amorphous form of InGaZnO₄, Zn atom (bonded to 4 O at 1.84 to 2.06 Å), defect-free, quenched sample 1 by LAK on r2SCAN geometries (remark: such values missed their lab check; a learned potential made the glass) -> ⁶⁷Zn quadrupolar coupling constant C_Q -27.8 MHz